Calculated properties

| formula | space group | method | result |
|---|---|---|---|
| YScInAl | F-43m | DFT-r2SCAN | R at λ = 450 nm 57 %; R at λ = 550 nm 59 %; R at λ = 633 nm 58 %; R at λ = 650 nm 59 % |
| rhombohedral Gd<sub>3</sub>InO<sub>6</sub> | R-3 | DFT-r2SCAN | conduction-band effective mass 0.51 m_e |
| NbVGaC | P-3m1 | DFT-r2SCAN | stiffness matrix element C<sub>11</sub> 304 GPa; stiffness matrix element C<sub>12</sub> 71.1 GPa; stiffness matrix element C<sub>13</sub> 153 GPa; stiffness matrix element C<sub>33</sub> 282 GPa; stiffness matrix element C<sub>44</sub> 142 GPa; stiffness matrix element C<sub>14</sub> -9.7 GPa |
| RbCuMnS3 | P21/m | DFT-r2SCAN | S 3p PDOS per atom integrated over occupied states 4.8; DOS-weighted average of E − E<sub>F</sub> over occupied S 3p states -3.55 eV |
| orthorhombic Sm<sub>3</sub>Ir<sub>2</sub>Si<sub>2</sub> | Cmcm | DFT-r2SCAN | electric field gradient (EFG) V<sub>zz</sub> at silicon nuclei -2.70 ×10²¹ V/m²; η of the EFG at Si 0.42 |
| rhombohedral ordered CaTe<sub>0.5</sub>Se<sub>0.5</sub> | R-3m | r2SCAN with spin–orbit coupling | spin splitting of the valence band 0.00 meV; valence-band spin-splitting coefficient α 0.00 eV Å; CB spin splitting 0.00 meV; k-linear conduction-band spin-splitting coefficient 0.00 eV Å |
| triclinic cobalt(II) pyroarsenate (Co<sub>2</sub>As<sub>2</sub>O<sub>7</sub>) | P1 | r2SCAN+U | energy above the hull (EAH) 20 meV atom⁻¹; calculated density 4.83 g/cm^3 |
| Cs4AgAuSb2 | C2/m | r2SCAN+rVV10 | electric field gradient (EFG) V<sub>zz</sub> at cesium nuclei -4.70 ×10²¹ V/m²; η of the EFG at Cs 0.18; magnitude of e²qQ/h at the Cs site 0.389 MHz; highest pure quadrupole resonance frequency of cesium 0.083 MHz; electric field gradient (EFG) V<sub>zz</sub> at silver nuclei -21.3 ×10²¹ V/m²; η of the EFG at Ag 0.07 |